* NaAuBr<sub>3</sub> (space group C2/m, no. 12), +1.12% shear strain between [001] and [010]: PET-MAD-S 1.6 (machine-learned potential) strain energy per atom 0.082 meV per atom, shear stress τ 0.067 GPa
* Mg<sub>2</sub>AsI (space group R3m, no. 160), -1.5% uniaxial strain along [11-20]: HSE06@PBE calculated smallest direct gap 1.449 eV
* α-Ti (space group P6<sub>3</sub>/mmc, no. 194), -2.4% biaxial strain in the (0001) plane, other dimensions held: EAM (force field) (remark: without LO-TO splitting) highest Γ-point phonon frequency 307 1/cm
* monoclinic InSe: HSE03 calculated smallest direct gap 1.598 eV [lab value: InSe (rhombohedral, R3m): smallest direct gap = 1.35 eV]
* ordered Ge<sub>0.5</sub>Si<sub>0.5</sub>N (space group R3m, no. 160): DFT-LDA calculated E<sub>g</sub> 1.72 eV
* MnFe2Ni3 (space group P2/m), -2.25% biaxial strain in the (001) plane, other dimensions held: DFT-LDA calculated E<sub>g</sub> 0.00 eV
* ordered CdS<sub>0.75</sub>Se<sub>0.25</sub> (space group C2/m, no. 12), -1% biaxial strain in the (001) plane: PBE+D3 calculated E<sub>g</sub> 0.00 eV
* ordered Cd<sub>0.5</sub>Hg<sub>0.5</sub>Te (space group P3m1, no. 156), +1% biaxial strain in the (0001) plane: Stillinger-Weber (force field) (remark: without LO-TO splitting) highest Γ-point phonon frequency 196 1/cm
* ordered CdSe<sub>0.25</sub>Te<sub>0.75</sub> (space group R3m, no. 160), +3% biaxial strain in the (10-10) plane: optB88-vdW strain energy per atom 10.22 meV per atom, average of the two in-plane principal stresses (tension taken as positive) 1.536 GPa
* SbVSe<sub>4</sub>, two-dimensional structure, +1.6% uniaxial strain in its plane, at right angles to a shortest lattice vector, other dimensions held: DFT (PBE) DOS near E<sub>F</sub> (about ±0.2 eV) 0.564 states/eV per atom, largest single-site spin moment (m<sub>max</sub>) 0.852 μ_B
* MgZn<sub>2</sub>O<sub>3</sub> (space group I-4m2, no. 119), -0.5% biaxial strain in the (100) plane: DFT (PBEsol) min. optical phonon freq. at Γ (imag. as negative) 116.0 1/cm, orientationally averaged electronic relative permittivity ε<sub>r</sub>,∞ 4.210, long-wavelength index of refraction (isotropic average) 2.052
* Zr<sub>2</sub>NO (space group R-3m, no. 166): SevenNet-0 (machine-learned potential) bulk modulus B<sub>0</sub> 202 GPa
* In<sub>3</sub>Se<sub>2</sub>S (space group Cm, no. 8): PBE+D4 m<sub>e</sub>* 0.08 mₑ
* ScNbO<sub>4</sub> (space group P-4m2, no. 115): DFT (PBE) hole conductivity effective mass (directional harmonic mean) 1.432 mₑ
* CdZn<sub>5</sub>S<sub>4</sub>Se<sub>2</sub> (space group P3m1, no. 156): DFT (PBE) m<sub>e</sub>* 0.13 mₑ
* fcc Pd: DFT-LDA bulk modulus B<sub>0</sub> 235 GPa [lab value: bulk modulus = 187 GPa (fcc, 298 K, annealed)]
* B<sub>6</sub>N<sub>5</sub>P (space group R3, no. 146): DFT (PBEsol) total (electronic + ionic) dielectric constant 7.8
* La<sub>2</sub>CoO<sub>4</sub> (space group I4/mmm, no. 139), -1.2% biaxial strain in the (001) plane: DFT (PBEsol) (001) out-of-plane strain 1.034 %
* Mg<sub>4</sub>HfSnO<sub>8</sub> (space group P2/m, no. 10): SCAN (remark: doubtful: it includes the strain energy of another functional's geometry) ΔH<sub>f</sub> -2.95 eV atom⁻¹
* CuZnSTe (space group R3m, no. 160): r2SCAN meta-GGA DOS near E<sub>F</sub> (about ±0.2 eV) 0.388 states/eV per atom, Fermi velocity averaged over the Fermi surface 4.781 10⁵ m/s
* CuTi (space group Cmcm, no. 63): DFT (PBEsol) DOS near E<sub>F</sub> (about ±0.2 eV) 1.080 states/eV per atom
* chalcopyrite AgAlS2 (space group I-42d): HSE06@PBE calculated E<sub>g</sub> 3.04 eV [lab value: band gap = 3.13 eV (chalcopyrite)]
* NaMgHI<sub>2</sub> (space group P2/m, no. 10): DFT (PBEsol) m<sub>e</sub>* 0.48 mₑ
* GdGa2AlO6 (space group Cm): DFT (PBEsol) ΔH<sub>f</sub> -2.55 eV atom⁻¹